- Sn2S3Te (P3m1), Bi substituting for Te, 1 in 4: r2SCAN+rVV10 electronic DOS in a window of about ±0.4 eV centered on the Fermi energy 0.235 states/eV per atom
- MgV4GaC2 (P-6m2), neutral Ga-on-Mg antisite, 32-atom cell: DFT-r2SCAN electronic DOS in a window of about ±0.4 eV centered on the Fermi energy 0.580 states/eV per atom
- orthorhombic LaTiO3 (Pnma), F substituting for O (5-fold site), 4.17% F: HSE12s (remark: doubtful: the cells may differ in a second way, such as a distortion that only some of them made, so their differences needn't come from the stated change) electronic DOS in a window of about ±0.4 eV centered on the Fermi energy 0.215 states/eV per atom
- TaNb5As2P4 (Cm), neutral As vacancy (site 2 of 2), 36-atom cell: HSE12s electronic DOS in a window of about ±0.4 eV centered on the Fermi energy 0.268 states/eV per atom
- Ba2GeTe5 (Cm), neutral vacant Te site (site 3 of 4), supercell size: 32 atoms: vdW-DF electronic DOS in a window of about ±0.4 eV centered on the Fermi energy 0.126 states/eV per atom
- Nb2NiS6 (C2/m), neutral vacant S site (next to 2 Nb and 1 Ni), supercell size: 27 atoms: r2SCAN+rVV10 electronic DOS in a window of about ±0.4 eV centered on the Fermi energy 0.250 states/eV per atom
- ordered Ta2.5Nb1.5CN (P3m1): HISS electronic DOS in a window of about ±0.4 eV centered on the Fermi energy 0.318 states/eV per atom
- Pd2B (Pnnm), Au substituting for Pd, 1 in 16: r2SCAN+SOC electronic DOS in a window of about ±0.4 eV centered on the Fermi energy 0.250 states/eV per atom
- Ag5In3 (Cmmm), Cd substituting for In (next to 8 Ag and 4 In), 1 in 12: BEEF-vdW electronic DOS in a window of about ±0.4 eV centered on the Fermi energy 0.309 states/eV per atom
- NiNa2KO2 (I4/mmm), neutral vacant Na site, supercell size: 30 atoms: DFT-PBEsol electronic DOS in a window of about ±0.4 eV centered on the Fermi energy 0.458 states/eV per atom, spin polarization ratio near the Fermi energy -99.02 %, net spin magnetization integrated over the cell 6 μ_B, maximum atom-resolved spin moment 0.837 μ_B
- Nb3Co3GeSi2 (P-6), Ga substituting for Si (next to 3 Co and 6 Nb), 16.7% Ga: WC (remark: doubtful: the average over energy may be far from the value at the Fermi level itself, and can even change the other way) electronic DOS in a window of about ±0.4 eV centered on the Fermi energy 0.833 states/eV per atom, spin polarization ratio near the Fermi energy -3.48 %
- WNbS3Se (P3m1): GFN1-xTB (tight binding) (remark: doubtful: it relaxed to a cell whose proportions differ from the given one's by over 8%) electronic DOS in a window of about ±0.4 eV centered on the Fermi energy 0.530 states/eV per atom